Cu (space group Fm-3m), self-supporting film (orientation (100), thickness 0.18 nm), 1 atom thick, at 300 K, current in the [001] direction | RPBE on rescaled r2SCAN geometries (remark: not checked against measurements) | ballistic conductance per unit width at E − EF = -0.2 eV 3.00 G₀/nm | ballistic conductance per unit width at E − EF = -0.1 eV 3.05 G₀/nm | ballistic conductance per unit width at E − EF = +0.1 eV 3.15 G₀/nm | ballistic conductance per unit width at E − EF = +0.2 eV 3.20 G₀/nm
Ir (space group Fm-3m), free-standing 1.77 nm thick (110) film, 13 atomic layers, 300 K, current along [1-10] | PBEsol + non-self-consistent spin-orbit coupling on rescaled r2SCAN geometries (remark: not checked against measurements) | ballistic conductance per unit width at E − EF = -0.2 eV 30.6 G₀/nm | ballistic conductance per unit width at E − EF = -0.1 eV 30.1 G₀/nm | ballistic conductance per unit width at E − EF = +0.1 eV 31.0 G₀/nm | ballistic conductance per unit width at E − EF = +0.2 eV 31.3 G₀/nm
Rh (space group Fm-3m), free-standing 1.76 nm thick (111) film, 8 atomic layers, 300 K, current along [10-1] | RPBE on rescaled r2SCAN geometries (remark: not checked against measurements; the relaxation wasn't fully converged; functionals differ widely on its moments) | ballistic conductance per unit width at E − EF = -0.2 eV 44.9 G₀/nm | ballistic conductance per unit width at E − EF = -0.1 eV 41.9 G₀/nm | ballistic conductance per unit width at E − EF = +0.1 eV 41.1 G₀/nm | ballistic conductance per unit width at E − EF = +0.2 eV 40.4 G₀/nm
Mo (space group Im-3m), free-standing 0.22 nm thick (110) film, 1 atomic layer, 300 K, current along [1-1-1] | RPBE on rescaled r2SCAN geometries (remark: not checked against measurements; the relaxation wasn't fully converged; functionals differ widely on its moments) | ballistic conductance per unit width at E − EF = -0.2 eV 9.95 G₀/nm | ballistic conductance per unit width at E − EF = -0.1 eV 10.5 G₀/nm | ballistic conductance per unit width at E − EF = +0.1 eV 10.9 G₀/nm | ballistic conductance per unit width at E − EF = +0.2 eV 11.1 G₀/nm